First-principles data

Formula	Space group	System	Theory	Calculated electronic band gap [eV]
BaSrNI	R3m	-	GGA-PBE	1.62
Sr2PbSnO6	Fm-3m	-	HSE06 hybrid DFT	1.36
KNaH2S2	Pm	(001)-plane biaxial strain: -1.5%	GW (G0W0@LDA)	4.95
NiCuAl	I4mm	(100)-plane biaxial strain: -2%	GGA-PBE	0.00